First-principles data

According to GGA-PBEsol, Cu8AgAu (space group P2/m) has a bulk modulus of 159 GPa.
At the r2SCAN meta-GGA level, ZnAl4As4Te (space group R3m, rhombohedral) shows a bulk modulus of 70 GPa.
At the MACE-MPA-0 (machine-learned potential) level, Ru2CoNiAl4 (space group P4mm) shows a bulk modulus of 183 GPa.
At the r2SCAN meta-GGA level, SrAgPb (space group P-62m, hexagonal) shows a bulk modulus of 42 GPa.
At the MACE-MPA-0 (machine-learned potential) level, Ba2BiAsO6 (space group R-3, rhombohedral) (in the unit cell of Ba2BiSbO6) shows a bulk modulus of 79 GPa.
At the PET-OMat-S (machine-learned potential) level, IrCo2NiSi4 (space group Pmmm, orthorhombic) shows a bulk modulus of 206 GPa.
According to MACE-MPA-0 (machine-learned potential), MnSn (space group C2/m, monoclinic) has a bulk modulus of 63 GPa.
At the rVV10 level, C8H6O2 (space group P21/c, monoclinic) shows a bulk modulus of 11 GPa.